Within DFT-PBEsol, CsK2InCl6 (R3) is found to have a lowest optical phonon at the zone centre (negative if imaginary) of 40.44 cm⁻¹.
Within PET-MAD-S 1.6 (machine-learned potential), tetragonal RaAuOF (No. 129) (remark: doubtful: it relaxed to a cell whose proportions differ from the given one's by over 8%) is found to have a lowest optical phonon at the zone centre (negative if imaginary) of 23.04 cm⁻¹.
Within DFT-PBEsol, trigonal Ru3Ge2 (No. 164) is found to have a lowest optical phonon at the zone centre (negative if imaginary) of 86.13 cm⁻¹, a resistivity from phonons at 300 K (in the basal plane) of 29.92 μΩ cm, a resistivity from phonons at 300 K (along c) of 42.55 μΩ cm, an electron-phonon coupling constant λ of 1.100 and an electrons' mean free path at 300 K of 1.907 nm.
trigonal PbGe8Si3 (No. 156) was studied in DFT-r2SCAN, where its lowest optical phonon at the zone centre (negative if imaginary) equals 33.70 cm⁻¹.
Rh10SnPb (C2/m) (+2% uniaxial strain along [100]) was studied in DFT-r2SCAN, where its lowest optical phonon at the zone centre (negative if imaginary) equals 76.89 cm⁻¹.
Within r2SCAN+rVV10, monoclinic Cd2MnI5Cl (No. 8) is found to have a lowest optical phonon at the zone centre (negative if imaginary) of 38.05 cm⁻¹.
MgZn2AsClI2 (Pm) was studied in PET-MAD-S 1.6 (machine-learned potential), where its lowest optical phonon at the zone centre (negative if imaginary) equals 33.66 cm⁻¹.
hexagonal SrIn5 (No. 191) (strained +1.12% in shear between [11-20] and [0001]) was studied in DFT-r2SCAN, where its lowest optical phonon at the zone centre (negative if imaginary) equals 39.23 cm⁻¹.
orthorhombic Hf2ZrN (No. 65) was studied in DFT-PBEsol, where its lowest optical phonon at the zone centre (negative if imaginary) equals 119.8 cm⁻¹, its electron-phonon coupling constant λ equals 0.247 and its electrons' mean free path at 300 K equals 9.180 nm.
Within DFT-r2SCAN, Ni3Pb (P63/mmc) is found to have a lowest optical phonon at the zone centre (negative if imaginary) of 80.53 cm⁻¹.
Within WC, Heusler MgNi2Sb (remark: doubtful: the pseudopotential, basis or grid may have caused an error) is found to have a lowest optical phonon at the zone centre (negative if imaginary) of 107.6 cm⁻¹.
Within DFT (LDA), half-Heusler TiRhBi is found to have a lowest optical phonon at the zone centre (negative if imaginary) of 184.5 cm⁻¹.
trigonal Hg2ZnSSe2 (No. 156) was studied in PET-MAD-S 1.6 (machine-learned potential), where its lowest optical phonon at the zone centre (negative if imaginary) equals 17.78 cm⁻¹.
tetragonal LaY5Al4 (No. 123) was studied in DFT-PBEsol, where its lowest optical phonon at the zone centre (negative if imaginary) equals 56.33 cm⁻¹.
orthorhombic RbH2I (No. 59) (lattice fixed to that of CsH2I) was studied in DFT-PBEsol, where its lowest optical phonon at the zone centre (negative if imaginary) equals -118.5 cm⁻¹, its mean electronic relative permittivity equals 2.707 and its long-wavelength refractive index (mean over directions) equals 1.645.
Within DFT-PBEsol, hexagonal W2AlC (No. 194) (under biaxial strain of -2.25% in the (10-10) plane) is found to have a lowest optical phonon at the zone centre (negative if imaginary) of 61.08 cm⁻¹.